Simulation summary

A substitutional germanium impurity at the zinc site (Ge<sub>Zn</sub>) in amorphous Zn<sub>20</sub>Sn<sub>20</sub>O<sub>60</sub> (at.%) (mean over sites) was studied in r2SCAN (remark: the same calculation in HSE06 failed its lab check; a learned potential made the glass), where its (2+/0) transition level above the valence band equals 1.73 eV.
Within r2SCAN, interstitial N in amorphous Si3N4 (mean over sites) (remark: the same calculation in HSE06 failed its lab check in oxides; a learned potential made the glass) is found to have a (+/0) donor level above the valence band of 0.12 eV, a (0/-) acceptor level above the valence band of 0.78 eV, a (-/2-) double acceptor level above the valence band of 1.95 eV, a (2-/3-) triple acceptor level above the valence band of 1.77 eV, a (+/-) transition level above the valence band of 0.45 eV and a (-/3-) transition level above the valence band of 1.86 eV.